Calculations on one impact of a neutral 25 eV Ar atom on α-cristobalite SiO2(101) with 4.9 OCH3 per nm² (incident along the normal, on a line that passes 2.00 Å from H 1.9 Å above the top and 1.51 Å from H 0.6 Å above the top, slab at 0 K) with r2SCAN (remark: not checked against measurements; one trajectory, not a mean) yield a post-impact energy change, relaxed slab holding the Ar plus departed species at rest, referenced to the pristine slab plus free projectile of 2.21 eV.

With r2SCAN, we obtain for one impact of a neutral 50 eV Ar atom on hydroxylated m-HfO2(-111) slab, 2.3 OH nm⁻² terminal and 2.3 OH nm⁻² bridging, after exchanging 4.6 OH per nm² for F (normal incidence at 0 K, aimed 0.1 Å off the highest Hf, the path missing an F 0.6 Å above the top by 1.88 Å and an Hf 0.4 Å below the top by 0.10 Å) (remark: not checked against measurements; the pseudopotentials make the closest collision's repulsion too high; one trajectory, not a mean; too near zero to tell its sign) a residual energy change ΔE (relaxed slab and departed species at rest minus unperturbed slab and free projectile) of 0.01 eV.

Calculations on one impact of a neutral 35 eV Ar atom on GaN(0001) with θ(Cl) = 3/4 ML, 1 ML being one per top Ga (perpendicular impact 0.1 Å from the topmost atom (Cl), trajectory 0.13 Å from Cl at +2.1 Å relative to the top and 0.40 Å from Ga at the top, substrate T = 0 K) with r2SCAN (remark: not checked against measurements; one trajectory, not a mean; too near zero to tell its sign) yield a residual energy change ΔE (relaxed slab and departed species at rest minus unperturbed slab and free projectile) of 0.00 eV.

Calculations on one impact of a neutral 25 eV Ar atom on Si(110) with one chemisorbed hydrogen atom on every atop site (0° incidence, line of flight 1.30 Å from H located 1.2 Å above the top and 1.31 Å from Si located at the top, surface temperature 0 K) with r2SCAN+rVV10 on r2SCAN geometries (remark: not checked against measurements; one trajectory, not a mean) yield a residual energy change ΔE (relaxed slab and departed species at rest minus unperturbed slab and free projectile) of 4.00 eV.